* Na2N (sodium nitride) (Imm2, no. 44), no spin: rev-vdW-DF2 density 1.32 g/cm³, states at Fermi level 0.425 per eV per atom
* ZrNiGe (zirconium nickel germanide) (P-62m, no. 189): r2SCAN calculated band gap 0.00 eV
* Ga4HfSn2GeO14 (P1, no. 1): HSE06 calculated least direct gap 4.15 eV, density 6.94 g/cm³, energy above competing phases 81 meV/atom
* Mg2B2O (R-3m, no. 166): LDA magnetic moment 0.00 μB per atom